Simulation summary

DFT-r2SCAN gives I1 O3 Rb1 [I-43m] a mean longitudinal optical phonon energy ħω_LO of 29 meV.
Experimentally, Hg3S2Cl2 (I213) has a density of 6.827 g/cm³ (corderoite, from X-ray cell). r2SCAN+rVV10 predicts that α-Hg3S2Cl2 [I213] has a density of 6.85 g/cc, an energy relative to competing phases of -62 meV atom⁻¹ and an E$_{coh}$ of 2.13 eV atom⁻¹.
r2SCAN+rVV10 predicts that La1 Sb1 Te1 [I4/mmm] has a net magnetization of 0.00 μB per atom.
r2SCAN+U gives Bi2 Ce1 O4 S1 [P4/mmm] a density of 8.38 g/cc and an energy relative to competing phases of 22 meV atom⁻¹.